{"formula": "tetragonal Li2ClI", "sg": "No. 122", "case": "+1.5% biaxial strain parallel to (001)", "xc": "PBE0", "calculated minimum direct energy gap [eV]": 6.159}